First-principles data

Formula  Case  Functional  Remark  Result
the aqueous cleavage of the Si-N bond of SiF3-NHSi(NH2)3 (a cluster model of silicon nitride) by HF with H3O⁺  3 further explicit waters, etchant at 1 mol/L, its parts already together, associative path  LC-ωPBE-D3(BJ)/SMD//B3LYP-D4  this method missed its lab check  G(INT3, adduct) − G(separated reactants) at 25 °C -93.9 kJ mol⁻¹; Gibbs free energy change from the separated reactants to the fourth intermediate (an adduct) at 25 °C -84.2 kJ mol⁻¹; Gibbs energy change from the separated reactants to the fifth transition state (Si–N bond rupture) at 25 °C -73.3 kJ mol⁻¹; free energy of the product complex with respect to the isolated reactants at 25 °C -101.9 kJ mol⁻¹
(Zn, Sn) co-doped layered hexagonal AlN with 25% Zn and 25% Sn on the cation sites, layers held flat  stress-free, one quasi-random Al24Zn12Sn12N48 cell  DFT (LDA)  the same calculation in HSE06 missed its lab check  calculated energy gap (counting any defect levels) 0.32 eV
interstitial O near the interface of amorphous HfO2 on amorphous InGa3Zn2O8  0.4 Å into the amorphous InGa3Zn2O8 from interface 2, bonded to 1 Ga + 1 Hf + 1 O at charge 0, bonded to 1 Ga + 2 Hf + 1 Zn at charge -2  HISS  one site in one model; a metastable level in HSE06; the glass itself may hold the carrier; the same calculation in HSE06 missed its lab check  (0/-1) charge transition level above the VBM of amorphous InGa3Zn2O8 2.91 eV
wurtzite GaN  iron interstitial (Fe_i), net spin 4 μB at charge +2 and 3 μB at charge +1  DFT-r2SCAN  such energies were too low in their lab check  Eem^vert (e⁻ capture, initial q = +2) 0.41 eV; Franck-Condon photoionization energy for electron release from charge +1 1.82 eV; Eem^vert (h⁺ capture, initial q = +1) 0.55 eV; vertical optical ionization energy, hole to the valence band, initial charge state +2 1.95 eV
4H-SiC(0001), with one OH on each top Si atom  ordered monolayer of the aminosilane C10H16F9NSi (O-H* + R-SiMe2(NMe2) → O-SiMe2R* + HNMe2, R = 1H,1H,2H,2H-perfluorohexyl), 2.44 molecules per nm², 1 per cell  r2SCAN+rVV10 on rev-vdW-DF2 geometries  this kind of calculation missed its lab check; on the hexagonally stacked one of this polytype's two terraces; such changes were mostly too negative; the uncoated slab has two close forms, which differ in work function  WF shift vs. uncoated substrate (flat-band vacuum-level step) 0.96 eV
amorphous In-Ga-Zn oxide (In:Ga:Zn = 2:1:2)  O atom (bonded to 1 In, 1 Ga and 2 Zn; to 1 In and 2 Zn without the defect; 3.21 Å from the defect) at interstitial H (charge +1; as a hydroxyl; nearest metals Zn at 2.4 Å, Zn at 2.5 Å, Zn at 2.5 Å, In at 2.6 Å and In at 3.0 Å)  DFT-r2SCAN  not checked against measurements; a learned potential made the glass; includes a lasting rearrangement of the glass; without the cell's charged background, about 0.2 eV higher per unit of positive charge; with the core hole its sign may differ  initial-state contribution to the O 1s binding energy shift from the average over O atoms in the defect-free film -0.28 eV; initial-state oxygen 1s core-electron binding energy minus that of the same atom without the defect 0.50 eV
α-Al2O3  cobalt interstitial (Co_i), charge +1, spin 1, about S6 symmetry, nucleus: Al with 6 O at 1.84 to 1.97 Å, 3.68 Å from the atom with the most spin, mean of 6 alike  DD-PBE0 on HSE06 geometries  the isotropic part lacks core polarization  ²⁷Al isotropic hyperfine coupling constant 1.80 MHz; b(²⁷Al) = (A∥ − A_iso)/2 0.48 MHz
unpassivated Si(100) reconstructed into asymmetric dimers with p(2×2) periodicity  band of the skeletal bend at N bonded to two C, Hf and Si (mixed with the skeletal bend at Si bonded to N and three Si; Hf-N stretch of N bonded to two C, Hf and Si; one mode per cell) at the reacting site after the step HfCp(NMe2)3 → Hf(C5H5)(NMe2)2* + NMe2*, 1.2 nm² cell  rev-vdW-DF2  not checked against measurements; the product may have lower forms  infrared intensity per cell for polarization perpendicular to the surface 0.3 km/mol
substitutional Ir at the Ti site 0.2 Å below the Si/Ti-terminated Ti5Si3(0001) surface  -  r2SCAN+rVV10 on rescaled rev-vdW-DF2 geometries  the same calculation in rev-vdW-DF2 missed its lab check on pure metals; the slab may have a lower magnetic state  substitutional energy of Ir at the Ti site (μ_Ir and μ_Ti from the pure solids) -0.64 eV; solute segregation energy (zero at the corresponding site 5.1 Å deep, negative where this site is more stable) -1.10 eV
the reaction SiH3N(CH3)2* → N(CH3)2* + SiH3* on Si-terminated C54-TiSi2(111) precovered with 13.2 F per nm²  1.36 nm² cell  harmonic transition-state theory on rev-vdW-DF2  this method missed its lab check on clean surfaces' barriers; the surface itself rearranges; the layer rearranges into a lower form than its reference; it may split as it lands; the layer has a lower arrangement that the search missed; the barrier may be too high, as the path starts above the reactants' lowest state; counts from the reactant's rearranged layer; the top may be too high, as its layer is in a higher form than the reactant's; the search may have missed a lower arrangement of the layer; may include a further rebuilding of the surface; the layer is metastable; may be too fast, as any rise to the separated fragments isn't counted  log10 k_fwd (s⁻¹) at 200 °C -6.1; log10 k_fwd (s⁻¹) at 300 °C -2.9; log10 k_fwd (s⁻¹) at 400 °C -0.6
O vacancy with added H near the interface of monoclinic HfO2(001) on amorphous SiO2  0.5 Å into the monoclinic HfO2 from interface 2  DFT-r2SCAN  one site in one model; the passivant doesn't stay bonded at the defect; includes a wider rearrangement of the stack; its depth differs with its charge; the same calculation in HSE06 missed its lab check  defect level (+3/+1) measured from the valence band edge of monoclinic HfO2 1.79 eV
a-In-Zn-O (cation ratio In:Zn = 1:5)  O atom (bonded to 1 In and 3 Zn; 3.71 Å from the defect) at interstitial H (charge +1; as a hydroxyl; nearest metals Zn at 2.2 Å, Zn at 2.4 Å, Zn at 2.4 Å, Zn at 2.7 Å and In at 2.7 Å)  DFT-r2SCAN  such values missed their lab check; a learned potential made the glass; includes a lasting rearrangement of the glass  C_Q (e²qQ/h) of ¹⁷O 2.51 MHz; EFG asymmetry parameter η 0.56